DFT results

InGaZnO<sub>4</sub> with an amorphous structure, O atom (bonded to 2 Ga and 1 Zn; 3.85 Å from the defect) at interstitial H (charge +1; as a hydroxyl; nearest metals Ga at 2.5 Å, Ga at 2.6 Å, In at 2.6 Å, Ga at 2.9 Å and Zn at 3.1 Å) by DFT (r2SCAN) (remark: not checked against measurements; a learned potential made the glass; without the cell's charged background, about 0.2 eV higher per unit of positive charge; with the core hole its sign may differ) → initial-state O 1s core-level binding energy shift relative to the O average in the defect-free film 0.28 eV, O 1s binding energy shift in the initial-state approximation, relative to the same atom without the defect 0.23 eV